1. organosilicate glass (SiCOH) with one methyl group to three Si (modelled as Si30C10O55H30), one CO molecule, at one cell's bottleneck, in a ring of 11 Si and 11 O atoms, centred 1.73 Å from the nearest atom of the undisturbed glass, closest contact O to H 2.29 Å, at the transition state: r2SCAN+rVV10 (remark: the glass is a bond-switching model) harmonic wavenumber of the guest with the glass held still (highest mode) 2140 cm-1, harmonic wavenumber of the guest with the glass held still (2nd highest mode) 280 cm-1, harmonic wavenumber of the guest with the glass held still (3rd highest mode) 190 cm-1, harmonic wavenumber of the guest with the glass held still (4th highest mode) 140 cm-1, harmonic wavenumber of the guest with the glass held still (5th highest mode) 90 cm-1
2. surface reaction CHCHCHCHCHO* + O* ⟶ CHCHCCHCHO* + OH* on the Ru(0001) slab: r2SCAN+rVV10//rev-vdW-DF2 (remark: the same calculation in rev-vdW-DF2 missed its lab check) activation barrier from the separately adsorbed reactants 1.58 eV
3. the aqueous oxidation of the Ge-Si bond of Ge(OSiH3)2(SiH3)-SiH3 (a cluster model of SiGe under its native oxide) by peracetic acid, 3 further explicit waters, etchant at 1 mol/L, multistep oxidation: ωB97M-V/SMD//B3LYP-D4 (remark: this method missed its lab check) electronic energy of the product complex relative to the separated reactants -511.7 kJ/mol
4. amorphous In-Ga-Zn-O (In:Ga:Zn = 1:3:6), Ga atom (neighbours O at 1.80, 1.82, 1.85 and 2.01 Å; nearest metal Zn at 2.87 Å; 2.4 Å from the defect) at interstitial H (charge +1; as a hydroxyl; nearest metals Ga at 2.4 Å, In at 2.6 Å, In at 2.6 Å, Zn at 2.7 Å and Zn at 2.9 Å): LAK ΔSCF on r2SCAN geometries (remark: not checked against measurements; a learned potential made the glass; without the cell's charged background, about 0.2 eV higher per unit of positive charge) core-level Ga 2p binding-energy shift (relative to its element's mean in the defect-free film) 0.08 eV
5. gas-phase ligand-exchange reaction SiH2I2 + Al(C2H5)3 → SiHI2CH2CH3 + AlH(C2H5)2: PBE0-D3(BJ)//ωB97X-D3(BJ) (remark: not checked against measurements) activation enthalpy at 298 K (from separated reactants, singlet path) 34.9 kJ/mol
6. Pt (space group Fm-3m), free-standing 2.26 nm thick (111) film, 10 atomic layers: RPBE on rescaled PBEsol geometries density of states at the Fermi level 2.39 states/(eV atom)
7. free-standing (001) slab of polar orthorhombic (Pca21) ZrO2 with 8 cation layers, polar axis [001], adsorbed species: OH⁻ (positive face) and H⁺ (negative face), 1 each per 27 Å²: HSE06 on r2SCAN+rVV10 geometries (remark: not checked against measurements; rough, as the bare film leaves this phase) energy change from the bare film (per pair of charges put on the faces, taking up H2O, negative if favorable) -0.510 eV
8. aqueous-phase deprotonation reaction [Co(NH3)(H2O)5]²⁺ → [Co(NH3)(OH)(H2O)4]⁺ + H⁺: ωB97M-V/SMD//B3LYP-D4 with no outer waters and a literature proton hydration energy (remark: this method missed its lab check; the method's mean absolute error on like measurements is 4.1 log units; a structure keeps a stray imaginary mode) pKa at 25 °C 8.5, standard Gibbs energy of reaction at 25 °C 48.6 kJ/mol
9. Cu(111) (clean surface), ordered monolayer of the thiol C4H10S (R-SH → RS* + ½ H2, R = butyl), molecules packed at 5.21 per nm², 2 to a cell: optB88-vdW on rev-vdW-DF2 geometries (remark: not checked against measurements; without the metal adatoms that real thiolates bind) reaction energy per molecule (from the uncoated surface and the gas, negative if favourable) -1.47 eV
10. rearranged hexagonal La2O3(0001) surface, hydroxylated with OH groups, with 10.0 Cl/nm² substituted one-for-one for OH, reaction OH(surface) + HCl(g) → Cl(surface) + H2O(g), cell area 1.20 nm²: HSE06//r2SCAN+rVV10 (remark: not checked against measurements; a rebuilt layer, which a real surface needn't reach) mean reaction energy (from zero up to this coverage) -0.79 eV, mean reaction energy (from 7.5 per nm² up to this coverage) -0.96 eV
11. the gas-phase dissociative ionization e⁻ + ReBr4 → ReBr3 + Br⁺ + 2 e⁻: B2GP-PLYP-D3(BJ)//ωB97X-D3(BJ) (remark: not checked against measurements) thermochemical threshold energy at 0 K 14.58 eV
12. Ir(111) with 3.9 Cl per nm² on its terrace, etch step *IrCl3 + *Cl → IrCl4(g) (the Ir is an adatom, and takes Cl from the terrace), 1.02 nm² cell: r2SCAN+rVV10 (remark: not checked against measurements; the open-shell product is less sure) reaction energy (to the separated products) 4.89 eV, desorption energy of the gaseous product 4.57 eV, desorption energy of the gaseous product (from its lowest adsorbed form found) 5.11 eV
13. cyclo[C(CHCH)CCHCHCHCH]* → cyclo[C(CHCH)CCCHCHCH]* + H* on Mo(321): optB88-vdW//rev-vdW-DF2 (remark: not checked against measurements) reaction energy (each species adsorbed separately) -0.99 eV
14. sp²-bonded amorphous BN, one Kr atom, transition state at the bottleneck of one cell, ring of 7 B and 7 N atoms, centered 0.92 Å from the nearest atom of the unperturbed glass, shortest Kr–B distance 1.93 Å: r2SCAN+rVV10 (remark: the glass is a bond-switching model; bonds of the glass change) Bader charge of Kr 0.02 e, largest displacement of an atom of the glass 2.39 Å, strain energy of the glass 4.65 eV, strain energy that stays once the gas is removed 2.88 eV
15. silicon adatom on a (110)-oriented, Si/Ta-terminated surface of CuAl2-structure Ta2Si, bulk-terminated, minimum-surface-energy termination: PBEsol + transition-state theory with r2SCAN vibrations (remark: the same calculation in r2SCAN missed its lab check on pure metals' adatoms; this ideal face wouldn't be stable in equilibrium) log10 of the defect's own diffusion coefficient in cm²/s at 300 °C (across [001]) -11.7
16. Si, pair made of Al on a lattice site and the O interstitial, charge 0, spin 1/2, about Cs symmetry, nucleus: O with 1 Si at 1.61 Å and 1 Al at 1.69 Å, part of the defect, 2.86 Å from the atom with the most spin: DFT-HSE06 (remark: this charge is never the stable one; probably depends on the cell's size; sensitive to the k-mesh; rough, as it's sensitive to the k-mesh) principal ¹⁷O hyperfine value (smallest in size) -16.8 MHz, principal ¹⁷O hyperfine value (middle in size) -17.2 MHz, principal ¹⁷O hyperfine value (largest in size) -30.5 MHz, core-polarization part of the isotropic ¹⁷O hyperfine coupling 3.50 MHz
17. isolated neutral H–Pt diatomic system, lowest-energy spin-unrestricted solution found: scalar-relativistic r2SCAN net number of unpaired spins (0.7 Å apart) 1, net number of unpaired spins (0.8 Å apart) 1, net number of unpaired spins (0.9 Å apart) 1, net number of unpaired spins (1 Å apart) 1, net number of unpaired spins (1.1 Å apart) 1, net number of unpaired spins (1.2 Å apart) 1
18. Al0.67Sc0.33N (wurtzite), Y content 8.33% of cation sites, σ = 0, Al28Sc16Y4N48 SQS (one configuration), homogeneous P reversal, wurtzite → h-BN-like → inverted wurtzite: DFT-PBEsol (remark: the same calculation in r2SCAN+rVV10 missed its lab check; real films switch at far lower fields) intrinsic coercive field from the path's steepest slope (forward) 8.9 MV/cm, intrinsic coercive field from the path's steepest slope (backward) 8.9 MV/cm
19. bare (110) face of tungsten, bis(diethylamino)silane adsorbed on a full inhibitor layer of aniline (bound by aniline → C6H6N* + ½ H2; 2.0 per nm²), lateral cell area 1.48 nm², under 10 Pa of gas: transition-state theory on optB88-vdW//r2SCAN+rVV10 (remark: not checked against measurements; with estimated vibrations) log10 of the equilibrium fractional coverage by the intact molecule, ignoring reactions (250 °C) 0.0
20. near-interface Si dangling bond with three N back-bonds at Si3N4 on both polar faces of GaN, 1.0 Å into the amorphous Si3N4 from interface 2, the N face, (000-1), of GaN against Si3N4, total charge 0, reaction: Si• + H2O → Si-OH + H: DFT-r2SCAN (remark: one path at one site in one model; the released atom ends up bonded, not free; not checked against measurements) forward barrier 0.17 eV
21. electron-induced dipolar dissociation of gaseous P(NH2)2 into P(NH2)⁺ and NH2⁻: PBE0-D3(BJ)//ωB97X-D3(BJ) (remark: not checked against measurements) thermochemical threshold energy at 0 K 10.31 eV
22. gaseous Sb(vinyl)Cl2, name: dichloro(vinyl)antimony: CCSD(T)//ωB97X-D3(BJ) (remark: not checked against measurements) vertical ionization energy 9.75 eV, adiabatic ionization energy 9.32 eV, vertical electron affinity 0.13 eV, adiabatic electron affinity 1.70 eV, anion vertical detachment energy 3.26 eV
23. InGaZnO4 (amorphous), O atom (bonded to 1 Ga and 2 Zn; 3.16 Å from the defect) at an O vacancy (charge 0; the missing O was bonded to 1 Ga and 3 Zn; nearest metals Ga at 1.5 Å, Zn at 1.5 Å, Zn at 2.6 Å, Zn at 2.7 Å and Ga at 3.6 Å): LAK on r2SCAN geometries (remark: such values missed their lab check; a learned potential made the glass) quadrupole coupling C_Q of ¹⁷O 4.61 MHz
24. SrSnO3 (perovskite), pseudomorphic (001) layer, equibiaxial strain -2%, crystal symmetry P21/m: r2SCAN+rVV10 (remark: not checked against measurements) share of O in the valence band edge 0.94, share of Sn in the conduction band edge 0.48, share of O in the conduction band edge 0.47, share of Sr in the conduction band edge 0.05